Simulation summary

formula  symmetry  theory  lowest optical phonon at the zone centre (negative if imaginary) [cm⁻¹]
GaInSSe  R3m  PET-OMat-S (machine-learned potential)  53.70